First-principles data

- Cd3In2Sn3O12 (P21/m): DFT-r2SCAN formation energy per atom -1.66 eV atom⁻¹
- Cu$_4$TiTe$_4$ (P$\bar{4}$3m, cubic): DFT-r2SCAN formation energy per atom -0.34 eV atom⁻¹
- Ti$_8$IrTaO$_{20}$ (I$\bar{4}$, tetragonal): DFT-r2SCAN formation energy per atom -3.04 eV atom⁻¹
- Er$_4$SbAs$_3$ (Pm$\bar{3}$m, cubic): r²SCAN+rVV10 formation energy per atom -1.64 eV atom⁻¹